Simulation summary

2H-aluminum nitride, carbon replacing nitrogen complexed with carbon replacing nitrogen, charge +3, spin 1/2, about Cs symmetry, nucleus: Al with 3 N at 1.81 to 2.19 Å, 2 C at 1.93 to 2.24 Å and 2 Al at 2.61 Å, 2.24 Å from the atom with the most spin / r²SCAN on HSE06 geometries (remark: the sign means little, as η is near 1) / ²⁷Al quadrupolar coupling constant: -19.1 MHz
alpha-alumina (R-3c, rhombohedral), ruthenium replacing aluminum, charge +2, spin 3/2, about C3 symmetry, nucleus: Al with 6 O at 1.80 to 2.06 Å, 2.88 Å from the atom with the most spin, mean of 3 alike / r²SCAN on HSE06 geometries / ²⁷Al quadrupolar coupling constant: -3.32 MHz / N↑ − N↓ in the atom's Voronoi cell: 0.004 electrons